Calculations on Rb2MnSnBr6 (space group No. 225) with r2SCAN+U+rVV10 yield an electron DOS mass m_de of 0.87 mₑ, a N_c at 300 K of 2.1e+19 per cm³, a CB1–CB2 separation within the CBM spin channel of 0.56 eV, an effective mass of a hole (m*_h) of 1.1 mₑ, a m_h* (DOS) of 2.2 mₑ and a valence-band effective DOS at 300 K of 8.2e+19 per cm³.

Calculations on SrIr3Si7 (space group R-3c) with r2SCAN meta-GGA yield a K_0 of 171 GPa.

With r2SCAN+rVV10, we obtain for tin sesquiselenide (Sn2Se3) (space group No. 167) a hyperbolic window width of 0.04 eV and an average interband ε₂ between 800 and 2500 nm of 12.

With r2SCAN meta-GGA, we obtain for MgAg2In (space group Fm-3m) a K_0 of 80 GPa.

With r2SCAN+rVV10, we obtain for C20H30Se (space group No. 5) a formation energy from the elements of -0.05 eV atom⁻¹.

Calculations on Ag4Al7 (space group No. 1) with r2SCAN meta-GGA yield a volume per atom of 16.4 Å³/atom.

With r2SCAN meta-GGA, we obtain for Rb2PtNpO6 (space group I4/mmm) a density of states at the Fermi level of 0.23 per eV per atom.

Calculations on orthorhombic antimony triselenide with r2SCAN with spin–orbit coupling yield a VB spin splitting of 0.00 meV, a spin-splitting parameter α of the valence band of 0.00 eV Å, a conduction band spin-splitting energy of 0.00 meV and a spin-splitting strength α in the conduction band of 0.00 eV Å.